Computed values

* PdNiVTi5 [Pmm2], biaxially strained by +4.5% in the (100) plane: r2SCAN density of states within about 0.2 eV of the Fermi level 1.099 states/eV per atom, energy relative to the unstrained cell 44.59 meV/atom, mean in-plane stress, positive in tension 9.603 GPa
* CoPt8 [I4/mmm], at 10 GPa: r2SCAN (remark: doubtful: two programs disagree under PBEsol) density of states within about 0.2 eV of the Fermi level 1.002 states/eV per atom
* Ga2NAs [P3m1], -1% biaxial strain in the (0001) plane: LDA density of states within about 0.2 eV of the Fermi level 0.138 states/eV per atom, energy relative to the unstrained cell 2.264 meV/atom, mean in-plane stress, positive in tension -2.194 GPa
* MoZr2 [P-3m1]: LDA density of states within about 0.2 eV of the Fermi level 1.260 states/eV per atom
* ZnAuTi2 [I4/mmm]: vdW-DF3-opt1 density of states within about 0.2 eV of the Fermi level 1.118 states/eV per atom, mean Fermi velocity 3.847 10⁵ m/s
* MoIr2 [Cmcm]: r2SCAN density of states within about 0.2 eV of the Fermi level 0.587 states/eV per atom, Drude plasma energy (mean over directions) 4.749 eV, resistivity times mean free path, ρλ (mean over directions) 11.60 10⁻¹⁶ Ω m²
* Mg2AuN [R-3m]: r2SCAN density of states within about 0.2 eV of the Fermi level 0.166 states/eV per atom, mean Fermi velocity 5.908 10⁵ m/s
* VTa [Cmmm], on the lattice of VMo: WC density of states within about 0.2 eV of the Fermi level 1.493 states/eV per atom, mean Fermi velocity 4.452 10⁵ m/s
* AlZr2N [R-3m]: PBEsol density of states within about 0.2 eV of the Fermi level 0.371 states/eV per atom, mean Fermi velocity 4.530 10⁵ m/s, shear modulus (Hill average) 84.62 GPa, Young's modulus (Hill average) 212.9 GPa, elastic constant C11 287.4 GPa, elastic constant C12 65.91 GPa
* ZnAu2Zr [Fm-3m]: HSEsol density of states within about 0.2 eV of the Fermi level 0.311 states/eV per atom, mean Fermi velocity 8.297 10⁵ m/s
* TlGaPAs [R3m], on the lattice of InGaPAs: WC density of states within about 0.2 eV of the Fermi level 0.030 states/eV per atom
* PtZr2Si2 [Immm]: r2SCAN density of states within about 0.2 eV of the Fermi level 0.509 states/eV per atom, Drude plasma energy (mean over directions) 4.280 eV, resistivity times mean free path, ρλ (mean over directions) 13.80 10⁻¹⁶ Ω m²
* Zr3N2 [R-3m]: HSEsol density of states within about 0.2 eV of the Fermi level 0.310 states/eV per atom
* InB2P2Sb [P3m1], using the GaB2P2Sb cell parameters: r2SCAN density of states within about 0.2 eV of the Fermi level 0.132 states/eV per atom
* ScRhAgAu [Pmmm]: r2SCAN density of states within about 0.2 eV of the Fermi level 0.130 states/eV per atom, Drude plasma energy (mean over directions) 3.226 eV, resistivity times mean free path, ρλ (mean over directions) 35.33 10⁻¹⁶ Ω m²
* FeSi [Pm-3m], biaxially strained by -1% in the (110) plane: LDA (remark: doubtful: the average over energy may be far from the value at the Fermi level itself, and can even change the other way) density of states within about 0.2 eV of the Fermi level 0.362 states/eV per atom